First-principles data

We ran r2SCAN meta-GGA on Cd on the Ga site in CuAu-I ordered InGaAs2 (In and Ga in alternate (001) planes (the real alloy is mostly random), charge -1, atom: As with 1 Ga at 2.42 Å, 2 In at 2.59 Å and 1 Cd at 2.62 Å, 2.6 Å from the defect) and found that its ground-state Bader charge of As is -0.71 e and its defect-induced change in the Bader charge on arsenic is -0.02 e.